formula  symmetry  system  functional  computed energy band gap [eV]
GeNi3Si(11-20) surface  P-6m2, #187  thickness t = 11.4 Å  r2SCAN  0.00
B2CS3Zr6(100) surface  C2/m, #12  thickness t = 22.5 Å  BEEF-vdW  0.00